According to HSE06 with spin-orbit coupling, As1 Bi1 K2 Sn2 [Pmc2_1, No. 26] has a CBM Rashba splitting coefficient calculated with HSE06 of 2.36 eV Å, a proportion of conduction band edge spin polarization along one axis, HSE06 hybrid functional of 83 %, a HSE06 overall share of conduction-band-edge spins along a single axis of 81 %, a valley splitting at the valence band maximum (HSE06) of 0.000 meV and a direct–fundamental bandgap difference ΔEg in HSE06 with SOC of 0.02 eV.
At the HSE06 with spin-orbit coupling level, Ga2 H2 Hg7 Te9 [Amm2, No. 38] shows a CBM Rashba splitting coefficient calculated with HSE06 of 1.04 eV Å, a proportion of conduction band edge spin polarization along one axis, HSE06 hybrid functional of 78 %, a HSE06 overall share of conduction-band-edge spins along a single axis of 78 %, a valley splitting at the valence band maximum (HSE06) of 0.000 meV and a direct–fundamental bandgap difference ΔEg in HSE06 with SOC of 0.00 eV.
At the HSE06 with spin-orbit coupling level, ordered CsSn0.5Ge0.5I3 [Amm2, No. 38] shows a CBM Rashba splitting coefficient calculated with HSE06 of 2.01 eV Å, a proportion of conduction band edge spin polarization along one axis, HSE06 hybrid functional of 100 %, a HSE06 overall share of conduction-band-edge spins along a single axis of 80 %, a valley splitting at the valence band maximum (HSE06) of 0.000 meV and a direct–fundamental bandgap difference ΔEg in HSE06 with SOC of 0.01 eV.
According to HSE06 with spin-orbit coupling, Cl1 Sn1 Te1 Tl1 [R3m, No. 160] has a CBM Rashba splitting coefficient calculated with HSE06 of 0.28 eV Å, a proportion of conduction band edge spin polarization along one axis, HSE06 hybrid functional of 96 %, a HSE06 overall share of conduction-band-edge spins along a single axis of 96 %, a valley splitting at the valence band maximum (HSE06) of 0.000 meV and a direct–fundamental bandgap difference ΔEg in HSE06 with SOC of 0.16 eV.
At the HSE06 with spin-orbit coupling level, Br2 Ga2 Hg3 Te5 [Amm2, No. 38] shows a CBM Rashba splitting coefficient calculated with HSE06 of 1.07 eV Å, a proportion of conduction band edge spin polarization along one axis, HSE06 hybrid functional of 94 %, a HSE06 overall share of conduction-band-edge spins along a single axis of 94 %, a valley splitting at the valence band maximum (HSE06) of 0.000 meV and a direct–fundamental bandgap difference ΔEg in HSE06 with SOC of 0.00 eV.
At the HSE06 with spin-orbit coupling level, TlGe3TeI5 [P3m1] shows a CBM Rashba splitting coefficient calculated with HSE06 of 0.22 eV Å, a proportion of conduction band edge spin polarization along one axis, HSE06 hybrid functional of 50 %, a HSE06 overall share of conduction-band-edge spins along a single axis of 50 %, a valley splitting at the valence band maximum (HSE06) of 0.000 meV and a direct–fundamental bandgap difference ΔEg in HSE06 with SOC of 0.07 eV.
According to HSE06 with spin-orbit coupling, La4BiO4(SO4)(OH)S2 [Pm] has a CBM Rashba splitting coefficient calculated with HSE06 of 1.73 eV Å, a proportion of conduction band edge spin polarization along one axis, HSE06 hybrid functional of 98 %, a HSE06 overall share of conduction-band-edge spins along a single axis of 97 %, a valley splitting at the valence band maximum (HSE06) of 0.000 meV and a direct–fundamental bandgap difference ΔEg in HSE06 with SOC of 0.00 eV.
According to HSE06 with spin-orbit coupling, Hg7 I2 Te6 [Imm2, No. 44] has a CBM Rashba splitting coefficient calculated with HSE06 of 0.26 eV Å, a proportion of conduction band edge spin polarization along one axis, HSE06 hybrid functional of 75 %, a HSE06 overall share of conduction-band-edge spins along a single axis of 75 %, a valley splitting at the valence band maximum (HSE06) of 0.000 meV and a direct–fundamental bandgap difference ΔEg in HSE06 with SOC of 0.00 eV.
At the HSE06 with spin-orbit coupling level, Cs3 O6 Te2 Tl1 [P3m1, No. 156] shows a CBM Rashba splitting coefficient calculated with HSE06 of 0.36 eV Å, a HSE06 Rashba coefficient αR at the VBM of 0.17 eV Å, a HSE06 overall share of conduction-band-edge spins along a single axis of 50 %, a direct–fundamental bandgap difference ΔEg in HSE06 with SOC of 0.00 eV, an overall single-axis fraction of the VBM spin texture (HSE06) of 50 % and a valley splitting at the valence band maximum (HSE06) of 0.000 meV.
At the HSE06 with spin-orbit coupling level, ordered CsSn0.5Ge0.5Br3 [Amm2, No. 38] shows a CBM Rashba splitting coefficient calculated with HSE06 of 0.28 eV Å, a HSE06 Rashba coefficient αR at the VBM of 0.33 eV Å, a HSE06 overall share of conduction-band-edge spins along a single axis of 58 %, a direct–fundamental bandgap difference ΔEg in HSE06 with SOC of 0.00 eV, an overall single-axis fraction of the VBM spin texture (HSE06) of 58 % and a valley splitting at the valence band maximum (HSE06) of 0.000 meV.
According to HSE06 with spin-orbit coupling, Ag1 Ga1 Hg2 Te4 [Pmn2_1, No. 31] has a CBM Rashba splitting coefficient calculated with HSE06 of 0.35 eV Å, a proportion of conduction band edge spin polarization along one axis, HSE06 hybrid functional of 53 %, a HSE06 overall share of conduction-band-edge spins along a single axis of 53 %, a valley splitting at the valence band maximum (HSE06) of 0.000 meV and a direct–fundamental bandgap difference ΔEg in HSE06 with SOC of 0.00 eV.
According to HSE06 with spin-orbit coupling, F1 H1 O2 Po1 [P2_12_12_1, No. 19] has a CBM Rashba splitting coefficient calculated with HSE06 of 0.46 eV Å, a proportion of conduction band edge spin polarization along one axis, HSE06 hybrid functional of 57 %, a HSE06 overall share of conduction-band-edge spins along a single axis of 47 %, a valley splitting at the valence band maximum (HSE06) of 0.000 meV and a direct–fundamental bandgap difference ΔEg in HSE06 with SOC of 0.00 eV.